α-aluminum oxide (R3̄c), F_O-Mg_Al complex, charge +1, spin 1/2, about C1 symmetry, nucleus: F with 2 Al at 1.88 to 2.06 Å and 1 Mg at 1.93 Å, part of the defect, 4.11 Å from the atom with the most spin / hybrid DFT (HSE06) (remark: HSE06, which gave the structure, may spread the hole too far; in a test radical the isotropic part was over 25% off the all-electron value) / principal ¹⁹F hyperfine value (smallest in size): -1.27 MHz / principal ¹⁹F hyperfine value (middle in size): -1.29 MHz / principal ¹⁹F hyperfine value (largest in size): 1.36 MHz / core-polarization part of the isotropic ¹⁹F hyperfine coupling: 0.01 MHz
hexagonal La2O3 (P-3m1), F on O's site next to Zr on La's site, charge -1, spin 1/2, on the O site with 6 La at a mean 2.73 Å, about C1 symmetry, nucleus: F with 5 La at 2.61 to 2.93 Å and 2 O at 2.94 to 2.98 Å, part of the defect, 2.77 Å from the atom with the most spin / hybrid DFT (HSE06) (remark: the cell is far too small for this state; in a test radical the isotropic part was over 25% off the all-electron value) / principal ¹⁹F hyperfine value (smallest in size): 2.54 MHz / principal ¹⁹F hyperfine value (middle in size): 3.22 MHz / principal ¹⁹F hyperfine value (largest in size): 4.86 MHz / core-polarization part of the isotropic ¹⁹F hyperfine coupling: -0.07 MHz